Simulation summary

compound, case, functional, remark, result
gaseous SiCl3(hmds)⁺, "doublet, cation of: (bis(trimethylsilyl)amino)trichlorosilane", ωB97X-D3(BJ), -, Si–Cl interatomic distance (central atom to ligand) 2.004 angstrom; Si–N interatomic distance (central atom to ligand) 1.784 angstrom; smallest Cl-Si-Cl angle (at the central atom) 108 degrees; largest Cl-Si-Cl angle (at the central atom) 115 degrees; smallest Cl-Si-N angle (at the central atom) 105 degrees; largest Cl-Si-N angle (at the central atom) 114 degrees
"a single Zr adatom on bare tetragonal W2N(001), of the β-Mo2N type", -, transition-state theory on RPBE with rev-vdW-DF2's prefactor, "the same calculation in r2SCAN+rVV10 missed its lab check on barriers; the surface is metastable, as it has a lower form", Γ_hop per path in the easiest direction at 25 °C 0.00020 s⁻¹; Γ_hop per path in the easiest direction at 100 °C 0.33 s⁻¹; Γ_hop per path in the easiest direction at 250 °C 1600 s⁻¹; Γ_hop per path in the easiest direction at 400 °C 170000 s⁻¹
the aqueous oxidation of the Ge-Ge bond of Ge(GeH3)2(OH)-GeH3 (a cluster model of germanium) by H2SO5, "3 further explicit waters, etchant at 1 mol/L, its parts already together, one-step oxidation", ωB97M-V/SMD//B3LYP-D4, "this method missed its lab check; probably too high, as this functional overestimates saddles with a long O-O bond", "G_TS − G_reactants (separated reactants) for making 2 Ge-O bonds, breaking Ge-Ge and O-O and transferring H, at 25 °C 107.7 kJ/mol"
monoclinic hafnia, "complex of Si substituting for Hf and C substituting for O (SiHf–CO), O site with 4 Hf ligands, mean bond length 2.20 Å, net spin moment 1 μB when the charge is +1 and 0 μB when it is 0", r2SCAN, "it has rearranged away from the named sites; one charge is never the lowest (negative U); such barriers missed their lab check, and real ones can be far lower", "ΔE_b for electron capture, q = +1 (classical, from potential energy curves along the configuration coordinate) 0.13 eV; Marcus barrier for electron capture in charge state +1 0.09 eV"
Ti substituted for Mo at the coincidence heterointerface between (110)-oriented tetragonal MoSi2 and (110)-oriented bcc Ta, "area per solute 1.06 nm², surface cell ratio 3:7, relative rotation 24.7°, residual Ta strain 1.4% / -3.1%", PBEsol, "not checked against measurements; an idealized interface, with no sites tried inside the Ta", impurity segregation energy at the most favourable site with respect to a substitutional lattice site in bulk MoSi2 (negative = exothermic) -0.28 eV
conversion of adsorbed (CH3)3CNH2 to adsorbed CH3C(CH2)(CH3)NH2 plus adsorbed hydrogen on Ru(0001) covered beforehand by 1.3 DMBD per nm², "1.59 nm² cell, dmbd: 2,3-dimethylbutadiene", r²SCAN+rVV10//rev-vdW-DF2, the same calculation in rev-vdW-DF2 missed its lab check on clean surfaces' barriers; any barrier to entering the layer is left out, saddle-point energy with respect to the gaseous reactant -0.79 eV
the gas-phase reaction MoCp2 + Si(OH)(NH2)3 → MoH(OSi(NH2)3)Cp2, second reactant: a molecular model of a silanol on nitride; surface modeled: silicon nitride, ωB97M-V//ωB97X-D3(BJ), not checked against measurements, H(TS) − H(separated reactants) at 298 K on the singlet (S = 0) surface 41.1 kJ/mol
bare Rh(111), "reaction MoCl4* → MoCl3* + Cl* (further dissociation; following MoCl5 → MoCl4* + Cl*; the grafted Mo is bonded to three Rh of the surface), 0.99 nm² cell", r²SCAN+rVV10, r2SCAN+rVV10's magnetism here may be an artefact, transition-state interatomic distance of the Mo–Cl bond broken in the reaction 3.02 angstrom; lower limit of the transition-state imaginary frequency 94 1/cm